We ran ωB97M-V/SMD//B3LYP-D4 on the intermediate in the aqueous oxidation of the Si-Si bond of SiHF-Si on an edge of a ten-atom cage cut from silicon and capped with H, as on a (100) face (a cluster model of silicon) by ClO⁻ (3 further explicit waters, etchant at 1 mol/L, multistep oxidation; at this point: adduct) and found that its Si-Si WBO (bond to leaving group) is 0.90, its IAO charge on the central Si atom is 0.78 e, its IAO charge on the leaving Si is -0.01 e and its Wiberg bond index of the newly formed Si–O bond is 0.44.
When the intermediate in the aqueous oxidation of the Si-Si bond of SiH(SiH3)(OH)-SiH3 (a cluster model of silicon) by H2O2 with HCl (3 further explicit waters, etchant at 1 mol/L, its parts already together, multistep oxidation; at this point: adduct) is calculated with ωB97M-V/SMD//B3LYP-D4, the Si-Si WBO (bond to leaving group) is 0.97, the IAO charge on the central Si atom is 0.61 e and the IAO charge on the leaving Si is 0.39 e.
When the first transition state in the aqueous cleavage of the Si-Si bond of Si(NH2)3-SiH3 (a cluster model of silicon-rich nitride) by water (3 further explicit waters, in pure water, associative path; at this point: Si-O forms and H transfer) is calculated with ωB97M-V/SMD//B3LYP-D4, the Si-Si WBO (bond to leaving group) is 0.93, the IAO charge on the central Si atom is 1.35 e, the IAO charge on the leaving Si is 0.35 e and the forming-bond Si–O Wiberg index is 0.12.
When the first transition state in the aqueous oxidation of the Si-Si bond of SiF2-Si on an edge of a ten-atom cage cut from silicon and capped with H, as on a (100) face (a cluster model of silicon) by H2O2 with HF (3 further explicit waters, etchant at 1 mol/L, its parts already together, multistep oxidation; at this point: Si-O forms and H transfer) is calculated with ωB97M-V/SMD//B3LYP-D4, the Si-Si WBO (bond to leaving group) is 0.90, the IAO charge on the central Si atom is 1.18 e, the IAO charge on the leaving Si is -0.04 e and the forming-bond Si–O Wiberg index is 0.35.
We ran ωB97M-V/SMD//B3LYP-D4 on the first intermediate in the aqueous cleavage of the Si-Si bond of SiF3-SiF3 (a cluster model of silicon) by water (3 further explicit waters, in pure water, associative path; at this point: adduct) and found that its Si-Si WBO (bond to leaving group) is 0.77, its IAO charge on the central Si atom is 1.61 e and its IAO charge on the leaving Si is 1.52 e.
We ran ωB97M-V/SMD//B3LYP-D4 on the first intermediate in the aqueous cleavage of the Si-Si bond of SiH2(SiH3)-SiH3 (a cluster model of silicon) by F⁻ (6 further explicit waters, etchant at 1 mol/L, associative path; at this point: adduct) and found that its Si-Si WBO (bond to leaving group) is 0.86, its IAO charge on the central Si atom is 0.45 e, its IAO charge on the leaving Si is 0.22 e and its Wiberg bond index of the newly formed Si–F bond is 0.22.